Calculated properties

Calculations on cubic barium oxide (Ba<sub>4</sub>O<sub>3</sub>) (space group P-43m) with AM05 (remark: doubtful: the gap is so narrow that the bands may be inverted) yield an effective mass of electrons of 0.27 mₑ.
With r2SCAN, we obtain for tetragonal Ta<sub>2</sub>W<sub>2</sub>Mo intermetallic (space group I4mm) (+3% [100] uniaxial strain) a lowest zone-centre optic mode frequency (negative when imaginary) of 92.12 cm⁻¹.
Calculations on TaFeNiGa (space group I-4m2) with optB86b-vdW yield a DOS within ~0.4 eV of E<sub>F</sub> of 0.703 states/eV per atom, a spin polarization P close to the Fermi level of 0.21 % and a largest atomic spin magnetic moment of 1.084 Bohr magnetons.
With HLE17, we obtain for trigonal Mn<sub>3</sub>Hg<sub>3</sub>Se<sub>4</sub>Te<sub>2</sub> (space group P3m1) (remark: not the ground state) a net magnetic moment μ of 1.25 μB per atom.